With r²SCAN, we obtain for La2MgSnN [P4/mmm, #123] a Vzz(La) of -22.7 ×10²¹ V/m², a lanthanum electric field gradient (EFG) asymmetry parameter of 0.09, a size of the La NMR quadrupolar coupling CQ of 113 MHz, a La NQR frequency ν_NQR (highest line) of 24.3 MHz, a Vzz(Mg) of -2.82 ×10²¹ V/m² and a magnesium electric field gradient (EFG) asymmetry parameter of 0.00. Calculations on Na2YbCdSb2 [Pmc21] with r²SCAN+rVV10 yield a Vzz(Cd) of 5.43 ×10²¹ V/m² and a cadmium electric field gradient (EFG) asymmetry parameter of 0.74. With r²SCAN+rVV10, we obtain for KUTaS6 [P312, #149] a Vzz(Ta) of -12.1 ×10²¹ V/m², a tantalum electric field gradient (EFG) asymmetry parameter of 0.00, a size of the Ta NMR quadrupolar coupling CQ of 927 MHz, a Ta NQR frequency ν_NQR (highest line) of 199 MHz, a Vzz(S) of 2.60 ×10²¹ V/m² and a sulfur electric field gradient (EFG) asymmetry parameter of 0.64. With r²SCAN+rVV10, we obtain for Ca2PtBi [P4/mmm, #123] a Vzz(Ca) of -0.64 ×10²¹ V/m², a calcium electric field gradient (EFG) asymmetry parameter of 0.00, a size of the Ca NMR quadrupolar coupling CQ of 0.627 MHz, a Ca NQR frequency ν_NQR (highest line) of 0.134 MHz, a Vzz(Bi) of -56.9 ×10²¹ V/m² and a bismuth electric field gradient (EFG) asymmetry parameter of 0.00.